Compound & System & Theory & Remark & Result \\
\hline
Si & substitutional Bi paired with substitutional Sb, total magnetic moment 1 μB for q = +1 and 0 μB for q = 0 & HSE06 hybrid DFT & it has rearranged away from the named sites; the pair isn't bound at some charges; from an extrapolated curve; such values missed their lab check & relaxation energy (charge 0, from the geometry of charge +1) 0.28 eV \\
conversion of the ring species cyclo[C(CH3)(O)CHCCHCH]* to cyclo[C(CH3)(O)CHCCCH]* with release of H* onto Rh(100) & - & optB88-vdW//rev-vdW-DF2 & not checked against measurements & reaction energy (each species adsorbed separately) 0.16 eV \\
(-111)-oriented monoclinic HfO2 after surface hydroxylation (2.3 × 10¹⁴ terminal and 2.3 × 10¹⁴ bridging OH groups/cm²) & C atom (bonded to H, C and 2 Co) of intact adsorbed dicobalt hexacarbonyl tert-butylacetylene, coverage 0.76 × 10¹⁴ cm⁻² & HSE06 ΔSCF on r2SCAN+rVV10 geometries & its lab check passed, but had no case like this; less sure, as electrons probably drifted into a level that the hole pulls down & core-level C 1s binding energy (from the vacuum level of the adsorbate-free surface, calibrated to one measured line) 289.91 eV \\
β-Si3N4(0001) with 6.0 NH2/nm² and 6.0 NH/nm² & band of the N-H stretch of hydrogen-bonded NH2 bonded to Hf and Si (one mode per cell) at the reacting site after the step N-H* + HfI4 → N-HfI3* + HI, cell covering 1.5 square nanometres & r2SCAN+rVV10 & such values missed their lab check in r2SCAN+rVV10; the product may have lower forms; rough for a hydrogen-bonded group & anharmonic wavenumber (Morse estimate) 3018 cm-1 \\
α-cristobalite SiO2(101) with 4.9 single silanols per nm² & C atom (in C8H17FeN2; bonded to 2 N and C) of the adsorbed product of the step O-H* + Fe(iPr-amd)2 → O-Fe(iPr-amd)* + HiPr-amd (iPr-amd = N,N'-diisopropylacetamidinato), coverage 0.61 per nm² & HSE06 ΔSCF on r2SCAN+rVV10 geometries & not checked against measurements; the product may have lower forms; less sure, as electrons probably drifted into a level that the hole pulls down & core-level C 1s binding-energy shift (relative to C bonded to 4 H in gaseous CH4) 1.29 eV \\
aqueous [Bi(H2PO4)2(H2O)4]⁺ & distorted pentagonal pyramidal, singlet, ligand bound by 2 phosphoryl O, protonated at phosphoryl O ×4; ligand, in any protonation state: phosphate & B3LYP-D4/C-PCM with no outer waters & - & highest harmonic wavenumber 3820 cm-1 \\
the reactant complex of the gas-phase ligand exchange Ir(EtCp)(CO)2 + AlH3 → IrH(CO)2 + AlH2(EtCp) & singlet & ωB97M-V//ωB97X-D3(BJ) & not checked against measurements & enthalpy at 298 K relative to the separated reactants -87.1 kJ/mol \\
dissociation of adsorbed WOF into adsorbed WF and O on F-covered, Si-terminated tetragonal WSi2(112) (9.6 F nm⁻²) & 1.24 nm² of surface per periodic cell & harmonic transition-state theory on rev-vdW-DF2 & this method missed its lab check on clean surfaces' barriers; the surface itself rearranges; the layer rearranges into a higher form than its reference, and a lower one may exist; the barrier may be too high, as the path starts above the reactants' lowest state; may include a further rebuilding of the surface & log10 of the forward rate constant in s⁻¹ (200 °C) -4.6; log10 of the forward rate constant in s⁻¹ (300 °C) -1.5; log10 of the forward rate constant in s⁻¹ (400 °C) 0.7 \\